r²SCAN gives Mg_i in amorphous Mo2C (relaxation started from the biggest holes in the network, averaged over sites) (remark: this method missed its lab check; a learned potential made the glass; single hops understate the barrier to diffusion) an energy barrier of the most facile single hop of 1.85 eV and a saddle-point solution energy of the lowest-barrier hop vs. bulk Mg of 3.59 eV.
r²SCAN predicts that an extra Be atom in amorphous WSi2 (relaxed from the largest voids, mean over sites) (remark: this method missed its lab check; a learned potential made the glass; the glass settled further at some sites; single hops understate the barrier to diffusion) has an energy barrier of the most facile single hop of 0.73 eV and a saddle-point solution energy of the lowest-barrier hop vs. bulk Be of 0.71 eV.
RPBE on r2SCAN geometries predicts that an extra Pd atom in amorphous Ta40W35Si25 (relaxed from the largest voids, mean over sites) (remark: the same calculation in r2SCAN missed its lab check; a learned potential made the glass; other atoms move most in some hops; the glass settled further at some sites; single hops understate the barrier to diffusion) has an energy barrier of the most facile single hop of 1.26 eV and a saddle-point solution energy of the lowest-barrier hop vs. bulk Pd of 1.44 eV.
PBEsol on r2SCAN geometries predicts that Y_i in amorphous Ta75Si25 (relaxation started from the biggest holes in the network, averaged over sites) (remark: the same calculation in r2SCAN missed its lab check; a learned potential made the glass; single hops understate the barrier to diffusion) has an energy barrier of the most facile single hop of 2.01 eV and a saddle-point solution energy of the lowest-barrier hop vs. bulk Y of 4.80 eV.
r²SCAN predicts that an extra Au atom in amorphous Ti47N33O20 (relaxed from the largest voids, mean over sites) (remark: this method missed its lab check; a learned potential made the glass; other atoms move most in some hops; single hops understate the barrier to diffusion) has an energy barrier of the most facile single hop of 1.51 eV and a saddle-point solution energy of the lowest-barrier hop vs. bulk Au of 3.14 eV.
RPBE on r2SCAN geometries gives Ta_i in amorphous Ru80P20 (relaxation started from the biggest holes in the network, averaged over sites) (remark: the same calculation in r2SCAN missed its lab check; a learned potential made the glass; other atoms move most in some hops; single hops understate the barrier to diffusion) an energy barrier of the most facile single hop of 1.26 eV.
r²SCAN predicts that K_i in amorphous Zr41Si11N48 (relaxation started from the biggest holes in the network, averaged over sites) (remark: this method missed its lab check; a learned potential made the glass; some hops end in hardly any well; other atoms move most in some hops; single hops understate the barrier to diffusion) has an energy barrier of the most facile single hop of 2.54 eV and a saddle-point solution energy of the lowest-barrier hop vs. bulk K of 3.35 eV.
r²SCAN gives Bi_i in amorphous Ir45Ta55 (relaxation started from the biggest holes in the network, averaged over sites) (remark: this method missed its lab check; a learned potential made the glass; single hops understate the barrier to diffusion) an energy barrier of the most facile single hop of 1.63 eV.
RPBE on r2SCAN geometries gives an extra Nb atom in amorphous W64B20N16 (relaxed from the largest voids, mean over sites) (remark: the same calculation in r2SCAN missed its lab check; a learned potential made the glass; single hops understate the barrier to diffusion) an energy barrier of the most facile single hop of 2.55 eV and a saddle-point solution energy of the lowest-barrier hop vs. bulk Nb of 2.49 eV.
PBEsol on r2SCAN geometries gives Re_i in amorphous Ru80P20 (relaxation started from the biggest holes in the network, averaged over sites) (remark: the same calculation in r2SCAN missed its lab check; a learned potential made the glass; single hops understate the barrier to diffusion) an energy barrier of the most facile single hop of 1.30 eV.
r²SCAN gives Ge_i in amorphous Ru72B28 (relaxation started from the biggest holes in the network, averaged over sites) (remark: this method missed its lab check; a learned potential made the glass; some hops end in hardly any well; single hops understate the barrier to diffusion) an energy barrier of the most facile single hop of 1.78 eV.
r²SCAN gives K_i in amorphous Ta39Al14N47 (relaxation started from the biggest holes in the network, averaged over sites) (remark: this method missed its lab check; a learned potential made the glass; single hops understate the barrier to diffusion) an energy barrier of the most facile single hop of 2.97 eV and a saddle-point solution energy of the lowest-barrier hop vs. bulk K of 4.89 eV.
r²SCAN gives an extra Be atom in amorphous Ti35Al15N50 (relaxed from the largest voids, mean over sites) (remark: this method missed its lab check; a learned potential made the glass; the glass settled further at some sites; other atoms move most in some hops; single hops understate the barrier to diffusion) an energy barrier of the most facile single hop of 0.83 eV and a saddle-point solution energy of the lowest-barrier hop vs. bulk Be of 0.85 eV.
RPBE on r2SCAN geometries gives K_i in amorphous W64B20N16 (relaxation started from the biggest holes in the network, averaged over sites) (remark: the same calculation in r2SCAN missed its lab check; a learned potential made the glass; single hops understate the barrier to diffusion) an energy barrier of the most facile single hop of 2.92 eV and a saddle-point solution energy of the lowest-barrier hop vs. bulk K of 7.86 eV.
RPBE on r2SCAN geometries gives B_i in amorphous Cu50Zr50 (relaxation started from the biggest holes in the network, averaged over sites) (remark: the same calculation in r2SCAN missed its lab check; a learned potential made the glass; single hops understate the barrier to diffusion) an energy barrier of the most facile single hop of 0.79 eV.
r²SCAN predicts that an extra Na atom in amorphous MoN (relaxed from the largest voids, mean over sites) (remark: this method missed its lab check; a learned potential made the glass; some hops end in hardly any well; the glass settled further at some sites; single hops understate the barrier to diffusion) has an energy barrier of the most facile single hop of 1.19 eV and a saddle-point solution energy of the lowest-barrier hop vs. bulk Na of 1.32 eV.